## excess Mg atom in non-crystalline MgSiO3, charge 0 e, most stable site in each amorphous cell, cell-averaged
r2SCAN results
remark: a learned potential made the glass
net Bader charge of Mg: 1.75 e
total magnetic moment: 0 μ_B